Calculated properties

InGaZnO4 (indium gallium zinc oxide) (space group P2/m, No. 10), nearest-neighbor Li_{Zn}–F_{i} pair, Ga and Zn arranged in rows, defect charge -1, total spin 1/2, approximate point group C1 / HSE06 hybrid DFT / total fluorine spin population: 0.06 electrons / total gallium spin population: -0.01 electrons / total indium spin population: 0.00 electrons / total lithium spin population: 0.00 electrons / total oxygen spin population: 0.95 electrons / total zinc spin population: 0.01 electrons
monoclinic (P21/c) HfO2 with Sc on 12.5% of the cation sites and W on 6.25% of the cation sites, stress-free, one quasi-random Hf26Sc4W2O64 cell / DFT (PBEsol) (remark: not checked against measurements) / relative energy (polar Pca2_1 phase = 0): -68.8 meV per formula unit